Formula	Symmetry	Case	Method	Remark	Result
γ-MnS	P63mc	-	DFT-PBEsol	not the ground state	μ_orb of the most magnetic element 0.004 μB
WRuCoAl	Pmmm	-	BEEF-vdW	-	μ_orb of the most magnetic element 0.115 μB
D03-ordered Fe3Al	-	uniaxial strain ε = -3.6% along [111]	DFT-r2SCAN	doubtful	μ_orb of the most magnetic element 0.055 μB; total energy per atom referenced to zero strain 10.11 meV/atom; σ_uniaxial (tensile > 0) -9.593 GPa
L10 CoPt	P4/mmm	-	DFT (LDA)	-	μ_orb of the most magnetic element 0.090 μB
MnFe2Si	Fm-3m	+1% biaxial strain in the (001) plane	DFT-PBEsol	-	μ_orb of the most magnetic element 0.016 μB; total energy per atom referenced to zero strain 0.171 meV/atom; mean in-plane stress σ_∥ (positive = tensile) 1.266 GPa
IrNi4	I4/mmm	-	r2SCAN+rVV10	doubtful	μ_orb of the most magnetic element 0.055 μB
FeCu	P4/mmm	-	DFT (LDA)	-	μ_orb of the most magnetic element 0.069 μB
Fe2Co2In	R-3m	-	DFT (LDA)	-	μ_orb of the most magnetic element 0.059 μB; Voigt-Reuss-Hill Poisson ratio ν_VRH 0.344; polycrystalline longitudinal sound velocity 5.561 km/s; polycrystalline transverse sound velocity 2.710 km/s; elastic Debye temperature θ_D 395.8 K